Computed values

[PBE] trigonal Cs2AgScCl6 (space group P-3m1, No. 164): average volume per atom = 31 A^3/atom
[r2SCAN] monoclinic Al2TaNbO8 (space group C2, No. 5): average volume per atom = 9 A^3/atom